DFT results

4H-SiC (P63mc), As on Si's site next to a vacancy of Si, on the hexagonal site of Si and the quasi-cubic site of Si, net spin 1 μB at charge -2 and 0 μB at charge -3, in a metastable form at charge -2
functional: HISS
remark: such values missed their lab check
ΔE_rel at q = -2, initial geometry q = -3: 0.46 eV
dimensionless Huang–Rhys coupling constant S for the defect relaxing in charge state -2 from its charge -3 geometry: 6.0
effective phonon energy at charge -2, -2/-3 configuration coordinate: 71 meV
ΔE_rel at q = -3, initial geometry q = -2: 0.48 eV
dimensionless Huang–Rhys coupling constant S for the defect relaxing in charge state -3 from its charge -2 geometry: 5.9
effective phonon energy at charge -3, -2/-3 configuration coordinate: 75 meV

N on O's site near the interface of amorphous Al2O3 on amorphous InGa3Zn2O8, 6.3 Å into the amorphous InGa3Zn2O8 from interface 1, at a site bonded to 1 Ga + 2 In + 1 Zn
functional: DFT (r2SCAN)
remark: one site in one model; includes a wider rearrangement of the stack; a lower state of another sort isn't counted; not converged with the cell's size; an unsure charge correction; its depth differs with its charge; the same calculation in HSE06 missed its lab check
effective correlation energy U_eff at charge state +3: 0.77 eV

amorphous GaZnO_x (Ga/Zn = 2/1), O atom (neighbours Zn at 1.86 Å (which has 4 O), Ga at 1.89 Å (5 O), Ga at 1.92 Å (5 O)), pristine structure from quench run 5, 1 eV line broadening, absolute energy scale set by the measured peak of ZnO
functional: r2SCAN with a full core hole
remark: such values missed their lab check; a learned potential made the glass
O K-edge absorption threshold (taken at a cross-section of 0.25 Mb): 532.54 eV
absorption-weighted mean photon energy ⟨E⟩ at the O K edge from 528 to 548 eV: 538.86 eV
photon energy of the 1st of 3 absorption maxima at the oxygen K edge: 534.8 eV
energy of the 2nd of 3 maxima in the oxygen K-edge X-ray absorption spectrum: 537.4 eV
O K-edge absorption peak energy (3rd of 3 peaks): 544.3 eV

indium oxide In2O3 (Ia-3), bixbyite structure, shear on (011) along [100], other stress components relaxed
functional: DFT (r2SCAN)
remark: this method missed its lab check; earlier instabilities weren't tested
theoretical strength in shear τth (first local maximum of the Cauchy stress): 13.1 GPa

gas-phase abstraction Ni(Me-amd)2 + CH3 → Ni(CH3NC(CH2)NCH3)(Me-amd) + CH4, Me-amd: N,N'-dimethylacetamidinate
functional: transition-state theory with Eckart tunneling on ωB97M-V//ωB97X-D3(BJ)
remark: not checked against measurements
log₁₀ of the rate coefficient in cm³ molecule⁻¹ s⁻¹ at 100 °C in the high-pressure limit: -18.5
log₁₀ of the rate coefficient in cm³ molecule⁻¹ s⁻¹ at 200 °C in the high-pressure limit: -17.5
log₁₀ of the rate coefficient in cm³ molecule⁻¹ s⁻¹ at 300 °C in the high-pressure limit: -16.8
log₁₀ of the rate coefficient in cm³ molecule⁻¹ s⁻¹ at 400 °C in the high-pressure limit: -16.2

clean β-Ga2O3(010) surface, surface O atom (bonded to Ga, and to Ti of the adsorbate; 0.8 Å above the adsorbate-free surface's top heavy atom) beside the adsorbed product of the step TiCl4 → TiCl3* + Cl*, adsorbed at an areal density of 0.73/nm²
functional: PBEsol ΔSCF on r2SCAN+rVV10 geometries
remark: its lab check passed, but had no case like this; the surface is metastable, as it has a lower form; the product may have lower forms
binding energy Eb of the oxygen 1s level with respect to the vacuum level of the surface without adsorbates (calibrated to one measured line): 536.81 eV
binding energy offset of the oxygen 1s photoemission peak from the substrate's own peak: 0.39 eV

Rh(CH2CHCH2)(CO)2* + H* -> Rh(CO)2* + CH3CHCH2* on Rh (100)
functional: rev-vdW-DF2
remark: the saddle is only one stage's, and another may be higher; DFT didn't follow the whole path
breaking Rh-C bond distance at the TS: 2.51 Å
length of the forming C-H bond in the transition state: 1.48 Å
magnitude of the TS imaginary frequency with the slab atoms held fixed: 917 cm⁻¹
Q_ads^TS (Bader, net): -0.28 e
ZPE correction to Ea,fwd: -0.01 eV

initially clean cubic TaN(100) after adsorption of 10.4 O atoms per nm², reaction H2O(g) → O(surface) + H2(g), surface area of 0.77 nm² per cell
functional: r2SCAN+rVV10
remark: not checked against measurements; a lower structure may exist; a rebuilt layer, which a real surface needn't reach; r2SCAN+rVV10's magnetism here may be an artefact; the slab may be too thin; the starting surface has a lower form
coverage-averaged reaction energy, 0 → this coverage: -2.07 eV

pristine molybdenum (110) substrate, C atom (bonded to 3 H and C, and to Mo of the surface) of intact adsorbed Ta(NtBu)(NEt2)3, adsorbed at an areal density of 0.65/nm²
functional: RPBE ΔSCF on r2SCAN+rVV10 geometries
remark: not checked against measurements
core-level C 1s binding-energy shift (relative to C bonded to 3 H and C in gaseous Ta(NtBu)(NEt2)3, a mean over 6 such atoms, after adding the adsorbate-free surface's work function): -0.97 eV

reactant complex (RC) for the abstraction CrO2Cl2(g) + CH3(g) → CrO2Cl(g) + CH3Cl(g), total electron spin 1/2
functional: r2SCAN-D4//ωB97X-D3(BJ)
remark: not checked against measurements
enthalpy relative to the separated reactants at 298 K: -2.2 kJ/mol

α-cristobalite SiO2(101) with 4.9 single silanols per nm², band of the O-H stretch of hydrogen-bonded OH bonded to Si (one mode per cell) at the reacting site after the step O-MoOCl3* + H2O → O-MoOCl2(OH)* + HCl (earlier: MoOCl4 binds at O-H and loses Cl as HCl), 1.6 nm² cell
functional: r2SCAN+rVV10
remark: not checked against measurements; the product may have lower forms
integrated IR absorption intensity per cell, polarised along the surface normal: 260 km/mol

AlAs (space group F-43m) doped with Si to 1.4×10²¹ cm⁻³ (6.25% substitution of Al), neutral dopants in a periodic supercell, undoped r2SCAN lattice parameters, without SOC
functional: HSE06 on r2SCAN geometries
remark: not checked against measurements
EF − EC (rigid-band approximation, undoped host at the same electron concentration): 0.499 eV
electronic density of states at EF from the undoped band structure, rigidly filled with the same number of conduction electrons: 5e+21 per eV per cm³